r2SCAN meta-GGA predicts that Ge3Si11 [R3m, rhombohedral] (remark: without LO-TO splitting) has a highest optical phonon frequency at Γ of 504 cm^-1.
DFT (PBEsol) predicts that Ba5Sb2OS [P4/mmm, tetragonal] (remark: without LO-TO splitting) has a highest optical phonon frequency at Γ of 256 cm^-1.
HSE06 hybrid DFT gives AuAl [P213, cubic] (on the lattice of PdAl) (remark: without LO-TO splitting) a highest optical phonon frequency at Γ of 343 cm^-1.
DFT (PBEsol) predicts that BaCaMg [I4mm, tetragonal] (remark: without LO-TO splitting) has a highest optical phonon frequency at Γ of 181 cm^-1.
HSE06 hybrid DFT gives Cs3RbCu2P2 [Pm, monoclinic] (remark: without LO-TO splitting) a highest optical phonon frequency at Γ of 326 cm^-1.
r2SCAN meta-GGA gives LaCeIr2Ga6 [Amm2, orthorhombic] (+2% biaxial strain in the (001) plane) (remark: without LO-TO splitting) a highest optical phonon frequency at Γ of 252 cm^-1.
r2SCAN meta-GGA gives Ca2PdNiZn [Imm2, orthorhombic] (at 20 GPa) (remark: without LO-TO splitting) a highest optical phonon frequency at Γ of 300 cm^-1.
DFT (PBEsol) gives In3Ga2P2As3 [R3m, rhombohedral] (remark: without LO-TO splitting) a highest optical phonon frequency at Γ of 348 cm^-1.
PET-OMAD-S (machine-learned potential) predicts that B2PN [I-42d, tetragonal] (remark: without LO-TO splitting) has a highest optical phonon frequency at Γ of 924 cm^-1.
SevenNet-0 (machine-learned potential) gives Ag2Al [I4/mmm, tetragonal] (remark: without LO-TO splitting) a highest optical phonon frequency at Γ of 190 cm^-1.
DFT (PBEsol) gives thortveitite-type indium germanate (remark: doubtful: the result may have an error that comes from the set-up or the analysis; without LO-TO splitting) a highest optical phonon frequency at Γ of 979 cm^-1.
r2SCAN meta-GGA predicts that TiAg3 [P63/mmc, hexagonal] (+2% biaxial strain in the (0001) plane, other dimensions held) (remark: doubtful; without LO-TO splitting) has a highest optical phonon frequency at Γ of 193 cm^-1.